Simulation summary

We ran ωB97M-V//r2SCAN+rVV10 on the reaction Zn(CH3CN)* + 2 F* → Zn vacancy + ZnF2(CH3CN)(g) at a top Zn atom (originally bonded to 4 F and 1 O) on fluorinated wz-ZnO(10-10), 11.9 F nm⁻² (lateral cell area of 1.34 nm²) (remark: not checked against measurements; the surface is metastable, as it has a lower form) and found that its desorption energy of the volatile etch product is 2.96 eV.
We ran r2SCAN+rVV10 on the reaction AlCl3* → Al vacancy + AlCl3(g) at a top Al atom (originally bonded to 3 F and 3 O) on surface-fluorinated α-Al2O3(0001), 10.2 F nm⁻² (for a reconstructed variant of the surface, lateral cell area 1.37 nm²) (remark: not checked against measurements; a state may be metastable; the starting site has a lower form; the surface has many rebuilt forms, and lower ones may exist) and found that its desorption energy of the volatile etch product is 4.36 eV.
When the reaction HfI* + 3 F* → Hf vacancy + HfF3I(g) at a top Hf atom (originally bonded to 6 F) on amorphous HfF4 model (lateral cell area of 1.39 nm²) is calculated with RPBE//r2SCAN+rVV10 (remark: not checked against measurements; one site of one small amorphous model), the desorption energy of the volatile etch product is 0.48 eV.
We ran r2SCAN+rVV10 on the reaction Zr(hfac)3* + F* → Zr vacancy + ZrF(hfac)3(g) at a top Zr atom (originally bonded to 6 F) on β-ZrF4(-111) (1.80 nm² cell) (remark: not checked against measurements; a state may be metastable) and found that its desorption energy of the volatile etch product is 2.33 eV.
When the reaction Sc(CH3)3* → Sc vacancy + Sc(CH3)3(g) at a top Sc atom (originally bonded to 5 F) on 5-coordinated surface site of ScF3 (100) (lateral cell area of 1.62 nm²) is calculated with r2SCAN+rVV10 (remark: not checked against measurements; the vacancy's form may be peculiar to r2SCAN+rVV10), the desorption energy of the volatile etch product is 4.45 eV.
When the reaction AlH3* → AlH3(g) at the added Al atom (originally bonded to 5 F) on α-AlF3(01-12) plus one AlF3 unit (lateral cell area of 1.92 nm²) is calculated with ωB97M-V//r2SCAN+rVV10 (remark: not checked against measurements), the desorption energy of the volatile etch product is 2.20 eV.
We ran ωB97M-V//r2SCAN+rVV10 on the reaction ZrCl4* → Zr vacancy + ZrCl4(g) at a top Zr atom (originally bonded to 6 F) on β-ZrF4(100) (1.54 nm² cell) (remark: not checked against measurements; a state may be metastable) and found that its desorption energy of the volatile etch product is 2.36 eV.
When the reaction Hf(acac)4* → Hf vacancy + Hf(acac)4(g) at a top Hf atom (originally bonded to already come out onto the surface, 6.3 Å from its site, and has 6 F) on HfO2(-111) (monoclinic, fluorinated surface, 18.3 F/nm²) (for a reconstructed variant of the surface, lateral cell area 1.31 nm²) is calculated with ωB97M-V//r2SCAN+rVV10 (remark: not checked against measurements; a state may be metastable; crowded by its periodic images; the surface has many rebuilt forms, and lower ones may exist; the surface is metastable, as it has a lower form), the desorption energy of the volatile etch product is 4.26 eV.
When the reaction Ni(NMe3)2* + 2 Cl* → Ni vacancy + NiCl2(NMe3)2(g) at a top Ni atom (originally bonded to 5 Cl) on (10-14) NiCl2 (lateral cell area of 1.44 nm²) is calculated with RPBE//r2SCAN+rVV10 (remark: not checked against measurements), the desorption energy of the volatile etch product is -0.72 eV.
When the reaction GaCl3* → Ga vacancy + GaCl3(g) at a top Ga atom (originally bonded to 3 F and 2 O) on β-Ga2O3(010) slab with a fluorinated surface holding 11.6 F per nm² (lateral cell area of 1.37 nm²) is calculated with r2SCAN+rVV10 (remark: not checked against measurements; a state may be metastable; the surface is metastable, as it has a lower form), the desorption energy of the volatile etch product is 3.60 eV.
When the reaction Hf(OCH3)2* + 2 F* → Hf vacancy + HfF2(OCH3)2(g) at a top Hf atom (originally bonded to 5 F and 1 O) on am-HfO2 with 6.7 F per nm² of surface (lateral cell area of 1.19 nm²) is calculated with HSE06-D3(BJ)//r2SCAN+rVV10 (remark: not checked against measurements; one patch of a glass that a learned potential made; the surface is metastable, as it has a lower form), the desorption energy of the volatile etch product is 4.72 eV.
When the reaction Ga(CH3)3* → Ga(CH3)3(g) at the added Ga atom (originally bonded to 6 F) on GaF3(01-12) with one added GaF3 unit (lateral cell area of 2.01 nm²) is calculated with ωB97M-V//r2SCAN+rVV10 (remark: not checked against measurements; a state may be metastable), the desorption energy of the volatile etch product is 2.03 eV.
When the reaction Mg(Me2amd)2* → Mg vacancy + Mg(Me2amd)2(g) (Me2amd = N,N'-dimethylacetamidinate) at a top Mg atom (originally bonded to 5 Cl) on (10-14) MgCl2 (lateral cell area of 1.56 nm²) is calculated with HSE06-D3(BJ)//r2SCAN+rVV10 (remark: not checked against measurements), the desorption energy of the volatile etch product is 3.14 eV.
When the reaction La(CH3)2* + F* → La vacancy + LaF(CH3)2(g) at a top La atom (originally bonded to 9 F) on LaF3(0001) (1.33 nm² cell) is calculated with rev-vdW-DF2//r2SCAN+rVV10 (remark: not checked against measurements), the desorption energy of the volatile etch product is 5.02 eV.
When the reaction Mn(CO)* + 2 Cl* → Mn vacancy + MnCl2(CO)(g) at a top Mn atom (originally bonded to 5 Cl) on (10-14) MnCl2 (lateral cell area of 1.58 nm²) is calculated with r2SCAN+rVV10 (remark: not checked against measurements), the desorption energy of the volatile etch product is 2.84 eV.
We ran HSE06-D3(BJ)//r2SCAN+rVV10 on the reaction Zn(CH3)2* → Zn vacancy + Zn(CH3)2(g) at a top Zn atom (originally bonded to 4 Cl) on δ-ZnCl2(100) (1.82 nm² cell) (remark: not checked against measurements; a state may be metastable) and found that its desorption energy of the volatile etch product is 1.27 eV.
We ran rev-vdW-DF2//r2SCAN+rVV10 on the reaction In(CH3COO)3* + 3 H* (on O) → In vacancy holding 3 H + In(CH3COO)3(g) at a top In atom (originally bonded to 5 O) on pristine bixbyite In2O3(111) surface (lateral cell area of 1.78 nm²) (remark: not checked against measurements; a state may be metastable) and found that its desorption energy of the volatile etch product is 3.12 eV.
We ran rev-vdW-DF2//r2SCAN+rVV10 on the reaction Sn(PMe3)2* + 4 F* → Sn vacancy + SnF4(PMe3)2(g) at a top Sn atom (originally bonded to 6 F) on (001) SnF4 (lateral cell area of 1.65 nm²) (remark: not checked against measurements; a state may be metastable) and found that its desorption energy of the volatile etch product is 3.27 eV.
When the reaction Al(C2H5)2* + F* → Al vacancy + AlF(C2H5)2(g) at a top Al atom (originally bonded to 4 F and 2 O) on amorphous AlOF model (for a reconstructed variant of the surface, lateral cell area 1.39 nm²) is calculated with ωB97M-V//r2SCAN+rVV10 (remark: not checked against measurements; a state may be metastable; one site of one small amorphous model), the desorption energy of the volatile etch product is 4.23 eV.
We ran ωB97M-V//r2SCAN+rVV10 on the reaction Sn(HCOO)* + 3 F* → Sn vacancy + SnF3(HCOO)(g) at a top Sn atom (originally bonded to 5 O and 1 F) on fluorinated rutile SnO2(110), with 9.3 F per nm² (1.29 nm² cell) (remark: not checked against measurements; a state may be metastable; sensitive to the slab's thickness) and found that its desorption energy of the volatile etch product is 5.73 eV.